LiCuSb [F-43m] was studied in PBEsol, where its density equals 6.01 g/cm^3 and its Fermi-level density of states equals 0.37 per eV per atom.

Within r2SCAN+rVV10, orthorhombic Sn3InSb [No. 44] is found to have a calculated energy band gap of 0.00 eV.

Within Slack's formula on r2SCAN+U's elastic constants, zeta-V2O5 [No. 12] is found to have a Slack-model lattice thermal conductivity κ_L at 300 K of 3.3 W/(m K). As measured, V2O5 (Pmmn) has a thermal conductivity of 4.4 W/(m K) (298 K).

monoclinic Zr6C5N [No. 12] was studied in r2SCAN, where its magnetization M equals 0.00 Bohr magnetons per atom.

Within r2SCAN, monoclinic YGeSbTe4 [No. 11] is found to have a magnetization M of 0.00 Bohr magnetons per atom.

Within r2SCAN+U, AlMo(BO3)2 [R-3] is found to have a shear modulus of 117 GPa and an E of 297 GPa.

the tetragonal Mo2Zr2Hf4ON(001) surface [No. 139] was studied in r2SCAN, where its E_surf equals 1.64 J/m^2.

monoclinic BaSe2 [No. 15] (temperature: 300) was studied in r2SCAN+rVV10, where its max. principal κ_L (300 K, BTE, r2SCAN) equals 2.23 W/(m K), its directionally averaged lattice thermal conductivity κ_l at 300 K for a monoisotopic composition (Peierls–Boltzmann equation, r2SCAN) equals 1.83 W/(m K), its relative weight of four-phonon processes in the scattering of heat-conducting phonons at 300 K (r2SCAN Boltzmann transport) equals 10.8 %, its phonon mean-free-path at a normalised accumulated thermal conductivity of 0.5 at 300 K (Peierls–Boltzmann equation, r²SCAN) equals 14.2 nm, its r2SCAN phonon thermal conductivity in the a direction at 300 K from Boltzmann transport theory equals 1.56 W/(m K) and its b-axis κ_l at T = 300 K obtained by solving the BTE with the r²SCAN functional equals 1.72 W/(m K).

Within r2SCAN, tetragonal Tc2MgB2 [No. 127] is found to have a density of 7.58 g/cm^3, a ΔE vs. competing phases of -43 meV atom⁻¹, a cohesive energy E_c of 5.70 eV per atom and a Fermi-level density of states of 0.11 per eV per atom.

Within HSE06, CaWN2 [P63/mmc] is found to have a calculated energy band gap of 0.66 eV.

Within r2SCAN+U+rVV10, triclinic FeSb2O4F11 [No. 1] is found to have a heat of formation of -1.90 eV per atom.

B5CN4 [C2/m] was studied in a learned potential, on a structure that the potential relaxed and DFT didn't, where its MLIP-relaxed volume (no DFT relaxation) equals 8.85 Å³/atom, its energy of formation ΔE_f from a machine-learned interatomic potential at the geometry optimized with that potential rather than DFT equals -0.951 eV per atom and its MLP-predicted formation energy with respect to competing phases for a structure relaxed by the MLP only, without DFT equals 132 meV atom⁻¹.